Computed values

pyrochlore-type lanthanum zirconate, point defect Ca_Zr, 1 out of 8; DFT (r2SCAN); lattice parameter a: 10.86 angstrom; avg. dopant–NN distance (6 neighbors): 2.300 angstrom; volumetric strain based on volume per atom: 1.345 %